First-principles data

r2SCAN meta-GGA predicts that CaLaPtGe$_{2}$ (C2/m, No. 12) has a La 5d orbital occupancy per atom of 2.0, an occupied La 5d band center relative to the Fermi level of -2.47 eV, a La 4f orbital occupancy per atom of 0.2, an occupied La 4f band center relative to the Fermi level of -1.71 eV, a Pt 5d orbital occupancy per atom of 9.0 and an occupied Pt 5d band center relative to the Fermi level of -3.35 eV.
r2SCAN+rVV10 gives AsTe$_{2}$ (Pnma, No. 62) an As 4s orbital occupancy per atom of 1.9, an occupied As 4s band center relative to the Fermi level of -10.75 eV, an As 4p orbital occupancy per atom of 3.1, an occupied As 4p band center relative to the Fermi level of -3.88 eV, a Te 5s orbital occupancy per atom of 1.9 and an occupied Te 5s band center relative to the Fermi level of -11.28 eV.
r2SCAN+rVV10 gives Rb$_{2}$KVS$_{4}$ (Pmmn, No. 59) a S 3p orbital occupancy per atom of 4.9 and a centre of gravity of the occupied S 3p states with respect to the top of the valence band of -1.80 eV.
r2SCAN meta-GGA gives Sc$_{6}$AuP$_{2}$Se$_{3}$ (C2/m, No. 12) a Sc 3d orbital occupancy per atom of 1.9, an occupied Sc 3d band center relative to the Fermi level of -2.92 eV, an Au 5d orbital occupancy per atom of 9.6, an occupied Au 5d band center relative to the Fermi level of -5.41 eV, a P 3p orbital occupancy per atom of 4.1 and an occupied P 3p band center relative to the Fermi level of -3.42 eV.
r2SCAN+U predicts that CsK$_{2}$NpCl$_{6}$ (P2$_{1}$/c, No. 14) has a Cs 5p orbital occupancy per atom of 6.0, a centre of gravity of the occupied Cs 5p states with respect to the top of the valence band of -8.11 eV, a K 3p orbital occupancy per atom of 6.0, a centre of gravity of the occupied K 3p states with respect to the top of the valence band of -13.54 eV, a Np 6d orbital occupancy per atom of 1.7 and a Np 5f orbital occupancy per atom of 4.2.
r2SCAN meta-GGA predicts that Ta6MoOs (I4/mmm) has a Ta 5d orbital occupancy per atom of 4.0, an occupied Ta 5d band center relative to the Fermi level of -2.10 eV, a Mo 4d orbital occupancy per atom of 5.4, an occupied Mo 4d band center relative to the Fermi level of -2.10 eV, an Os 5d orbital occupancy per atom of 6.9 and an occupied Os 5d band center relative to the Fermi level of -3.12 eV.
r2SCAN meta-GGA gives Y$_{3}$Mg$_{3}$Ir$_{2}$Zn (P$\bar{6}$2m, No. 189) an Y 4d orbital occupancy per atom of 2.3, an occupied Y 4d band center relative to the Fermi level of -2.29 eV, an Ir 5d orbital occupancy per atom of 8.4, an occupied Ir 5d band center relative to the Fermi level of -2.39 eV, a Zn 3d orbital occupancy per atom of 10 and an occupied Zn 3d band center relative to the Fermi level of -7.58 eV.
r2SCAN meta-GGA predicts that Ni$_{13}$Ga$_{9}$ (C2/m, No. 12) has a Ni 3d orbital occupancy per atom of 8.9, an occupied Ni 3d band center relative to the Fermi level of -1.99 eV, a Ga 4s orbital occupancy per atom of 1.2, an occupied Ga 4s band center relative to the Fermi level of -7.20 eV, a Ga 4p orbital occupancy per atom of 2.4 and an occupied Ga 4p band center relative to the Fermi level of -4.15 eV.
r2SCAN+rVV10 gives Rb₃Ac₂UTe₆ (#12) a U 5f orbital occupancy per atom of 3.2, a centre of gravity of the occupied U 5f states with respect to the top of the valence band of -0.09 eV, a Te 5s orbital occupancy per atom of 1.7, a centre of gravity of the occupied Te 5s states with respect to the top of the valence band of -10.85 eV, a Te 5p orbital occupancy per atom of 4.7 and a centre of gravity of the occupied Te 5p states with respect to the top of the valence band of -2.51 eV.
r2SCAN meta-GGA predicts that Pt$_{9}$In$_{2}$Ga (P4/mmm, No. 123) has a Pt 5d orbital occupancy per atom of 9.0, an occupied Pt 5d band center relative to the Fermi level of -3.22 eV, an In 5s orbital occupancy per atom of 1.2, an occupied In 5s band center relative to the Fermi level of -6.35 eV, an In 5p orbital occupancy per atom of 2.0 and an occupied In 5p band center relative to the Fermi level of -4.73 eV.
r2SCAN meta-GGA predicts that BaCa$_{2}$ZnS$_{4}$ (Cmcm, No. 63) has a Ba 5p orbital occupancy per atom of 6.0, a centre of gravity of the occupied Ba 5p states with respect to the top of the valence band of -12.15 eV, a Zn 3d orbital occupancy per atom of 10, a centre of gravity of the occupied Zn 3d states with respect to the top of the valence band of -6.26 eV, a S 3p orbital occupancy per atom of 5.4 and a centre of gravity of the occupied S 3p states with respect to the top of the valence band of -1.54 eV.
r2SCAN meta-GGA predicts that tyrrellite (CuCo$_{2}$Se$_{4}$) has a Cu 3d orbital occupancy per atom of 9.6, an occupied Cu 3d band center relative to the Fermi level of -2.71 eV, a Co 3d orbital occupancy per atom of 7.7, an occupied Co 3d band center relative to the Fermi level of -1.73 eV, a Se 4p orbital occupancy per atom of 4.5 and an occupied Se 4p band center relative to the Fermi level of -3.75 eV.
r2SCAN meta-GGA predicts that KAuH (C2/m, No. 12) has a K 3p orbital occupancy per atom of 6.0, a centre of gravity of the occupied K 3p states with respect to the top of the valence band of -13.83 eV, an Au 5d orbital occupancy per atom of 9.8, a centre of gravity of the occupied Au 5d states with respect to the top of the valence band of -2.98 eV, a H 1s orbital occupancy per atom of 1.4 and a centre of gravity of the occupied H 1s states with respect to the top of the valence band of -3.06 eV.
r2SCAN meta-GGA gives HoRuB4 (Pbam) a Ho 5d orbital occupancy per atom of 2.0, an occupied Ho 5d band center relative to the Fermi level of -4.37 eV, a Ru 4d orbital occupancy per atom of 7.0, an occupied Ru 4d band center relative to the Fermi level of -3.37 eV, a B 2p orbital occupancy per atom of 2.5 and an occupied B 2p band center relative to the Fermi level of -4.82 eV.
r2SCAN+U gives Cu$_{2}$FeAsO$_{6}$ (P1, No. 1) a Cu 3d orbital occupancy per atom of 9.2, a centre of gravity of the occupied Cu 3d states with respect to the top of the valence band of -3.54 eV, a Fe 3d orbital occupancy per atom of 5.7, a centre of gravity of the occupied Fe 3d states with respect to the top of the valence band of -6.27 eV, an As 4s orbital occupancy per atom of 0.7 and a centre of gravity of the occupied As 4s states with respect to the top of the valence band of -10.18 eV.
r2SCAN meta-GGA predicts that Sc4RuRh (P4/mmm) has a Sc 3d orbital occupancy per atom of 1.8, an occupied Sc 3d band center relative to the Fermi level of -1.92 eV, a Ru 4d orbital occupancy per atom of 7.5, an occupied Ru 4d band center relative to the Fermi level of -2.33 eV, a Rh 4d orbital occupancy per atom of 8.4 and an occupied Rh 4d band center relative to the Fermi level of -3.14 eV.
r2SCAN+rVV10 predicts that Cs2HgCl2F2 (I4/mmm) has a Cs 5p orbital occupancy per atom of 6.0, a centre of gravity of the occupied Cs 5p states with respect to the top of the valence band of -6.13 eV, a Hg 5d orbital occupancy per atom of 9.9, a centre of gravity of the occupied Hg 5d states with respect to the top of the valence band of -4.76 eV, a Cl 3p orbital occupancy per atom of 5.7 and a centre of gravity of the occupied Cl 3p states with respect to the top of the valence band of -1.53 eV.
r2SCAN meta-GGA predicts that LaMg$_{2}$Zn$_{2}$Ga$_{2}$ (R$\bar{3}$m, No. 166) has a La 5d orbital occupancy per atom of 2.4, an occupied La 5d band center relative to the Fermi level of -2.04 eV, a La 4f orbital occupancy per atom of 0.1, an occupied La 4f band center relative to the Fermi level of -1.49 eV, a Zn 3d orbital occupancy per atom of 9.9 and an occupied Zn 3d band center relative to the Fermi level of -7.61 eV.
r2SCAN+rVV10 gives Cs$_{2}$NpSnTe$_{4}$ (P2/m, No. 10) a Cs 5p orbital occupancy per atom of 6.0, a centre of gravity of the occupied Cs 5p states with respect to the top of the valence band of -9.11 eV, a Np 6d orbital occupancy per atom of 2.3, a Np 5f orbital occupancy per atom of 4.0, a centre of gravity of the occupied Np 5f states with respect to the top of the valence band of -1.28 eV and a Sn 5s orbital occupancy per atom of 1.9.
r2SCAN meta-GGA predicts that CaLaAl (P6$_{3}$/mmc, No. 194) has a La 5d orbital occupancy per atom of 2.6, an occupied La 5d band center relative to the Fermi level of -1.29 eV, a La 4f orbital occupancy per atom of 0.1, an occupied La 4f band center relative to the Fermi level of -0.75 eV, an Al 3p orbital occupancy per atom of 2.6 and an occupied Al 3p band center relative to the Fermi level of -1.08 eV.
r2SCAN meta-GGA gives CaAlCmO$_{4}$ (I4mm, No. 107) an Al 3p orbital occupancy per atom of 0.7, a centre of gravity of the occupied Al 3p states with respect to the top of the valence band of -4.39 eV, a Cm 6d orbital occupancy per atom of 1.2, a centre of the filled Cm 6d band with respect to the valence band maximum of -2.97 eV, a Cm 5f orbital occupancy per atom of 7.1 and a centre of the filled Cm 5f band with respect to the valence band maximum of -0.95 eV.
r2SCAN meta-GGA gives stannite-type Cu$_{2}$FeGeSe$_{4}$ a Cu 3d orbital occupancy per atom of 9.8, a centre of gravity of the occupied Cu 3d states with respect to the top of the valence band of -2.04 eV, a Fe 3d orbital occupancy per atom of 6.4, a centre of gravity of the occupied Fe 3d states with respect to the top of the valence band of -3.08 eV, a Ge 4s orbital occupancy per atom of 1.4 and a centre of gravity of the occupied Ge 4s states with respect to the top of the valence band of -9.79 eV.
r2SCAN meta-GGA gives AgInGaSn (Pmm2) a Sn 5p orbital occupancy per atom of 2.4 and an occupied Sn 5p band center relative to the Fermi level of -3.25 eV.
r2SCAN meta-GGA gives TbPdSb (P6$_{3}$/mmc, No. 194) a Tb 5d orbital occupancy per atom of 2.0, an occupied Tb 5d band center relative to the Fermi level of -3.09 eV, a Pd 4d orbital occupancy per atom of 9.4, an occupied Pd 4d band center relative to the Fermi level of -3.65 eV, a Sb 5s orbital occupancy per atom of 1.5 and an occupied Sb 5s band center relative to the Fermi level of -10.51 eV.
r2SCAN+rVV10 predicts that K$_{2}$U$_{2}$TiSe$_{6}$ (C2/m, No. 12) has a K 3p orbital occupancy per atom of 6.0, an occupied K 3p band center relative to the Fermi level of -14.78 eV, a U 6d orbital occupancy per atom of 2.3, a U 5f orbital occupancy per atom of 2.9, an occupied U 5f band center relative to the Fermi level of -0.93 eV and a Ti 3d orbital occupancy per atom of 2.6.
r2SCAN+rVV10 gives Sc$_{5}$GeTe$_{5}$ (C2/m, No. 12) a Sc 3d orbital occupancy per atom of 1.8, an occupied Sc 3d band center relative to the Fermi level of -2.85 eV, a Ge 4s orbital occupancy per atom of 1.5, an occupied Ge 4s band center relative to the Fermi level of -8.63 eV, a Ge 4p orbital occupancy per atom of 3.5 and an occupied Ge 4p band center relative to the Fermi level of -2.14 eV.
r2SCAN meta-GGA predicts that Ti$_{2}$Zn$_{2}$In (Cmmm, No. 65) has an In 5p orbital occupancy per atom of 2.8 and an occupied In 5p band center relative to the Fermi level of -3.06 eV.
r2SCAN meta-GGA predicts that Ca$_{2}$Cu$_{4}$AgGe$_{3}$ (P$\bar{4}$m2, No. 115) has a Cu 3d orbital occupancy per atom of 9.7, an occupied Cu 3d band center relative to the Fermi level of -3.26 eV, an Ag 4d orbital occupancy per atom of 9.8, an occupied Ag 4d band center relative to the Fermi level of -5.30 eV, a Ge 4s orbital occupancy per atom of 1.6 and an occupied Ge 4s band center relative to the Fermi level of -8.69 eV.
r2SCAN+U predicts that RhMoO$_{4}$ (I4$_{1}$md, No. 109) has a Rh 4d orbital occupancy per atom of 7.2, a centre of gravity of the occupied Rh 4d states with respect to the top of the valence band of -2.87 eV, a Mo 4d orbital occupancy per atom of 3.6, a centre of gravity of the occupied Mo 4d states with respect to the top of the valence band of -4.69 eV, an O 2p orbital occupancy per atom of 4.8 and a centre of gravity of the occupied O 2p states with respect to the top of the valence band of -4.74 eV.
r2SCAN meta-GGA gives Ca$_{3}$Al$_{2}$As$_{4}$ (C2/c, No. 15) an Al 3p orbital occupancy per atom of 1.9, an As 4s orbital occupancy per atom of 1.6, a centre of gravity of the occupied As 4s states with respect to the top of the valence band of -10.55 eV, an As 4p orbital occupancy per atom of 4.5 and a centre of gravity of the occupied As 4p states with respect to the top of the valence band of -2.28 eV.
r2SCAN meta-GGA predicts that SrGa$_{2}$(P$_{2}$O$_{7}$)$_{2}$ (P$\bar{1}$, No. 2) has an O 2p orbital occupancy per atom of 5.0 and a centre of gravity of the occupied O 2p states with respect to the top of the valence band of -2.78 eV.
r2SCAN+rVV10 predicts that Ba$_{5}$P$_{2}$O$_{2}$ (Fmmm, No. 69) has a Ba 5p orbital occupancy per atom of 5.9, a centre of gravity of the occupied Ba 5p states with respect to the top of the valence band of -12.84 eV, a P 3p orbital occupancy per atom of 4.8, a centre of gravity of the occupied P 3p states with respect to the top of the valence band of -0.80 eV, an O 2p orbital occupancy per atom of 5.3 and a centre of gravity of the occupied O 2p states with respect to the top of the valence band of -2.62 eV.